crystal, case, functional, remark, "lowest-energy-product ΔE for the same dissociation, from separated reactants, bonding may differ from the equation [eV]"
adsorbate-free hexagonal La2O3(0001), "etch step HF(g) → F (on 1 La) + H (on 1 O) (HF splitting its H-F bond, starting over La and O), 1.20 nm² cell", HSE06-D3(BJ)//r2SCAN+rVV10, not checked against measurements; other bonds change too, -1.56
buckled-dimer p(2×2) phase of the pristine Ge(100) surface, "etch step Br2(g) → 2 Br (each on 1 Ge) (Br2 breaking its Br-Br bond), 1.28 nm² cell", r2SCAN+rVV10, not checked against measurements, -4.05
bare (110)-oriented InP substrate, "etch step *PH + HCl(g) → Cl (on 1 In) + *PH-H (HCl splitting its H-Cl bond; once the site has reacted with 1 HCl), 1.47 nm² cell", r2SCAN+rVV10, not checked against measurements; other bonds change too, -0.75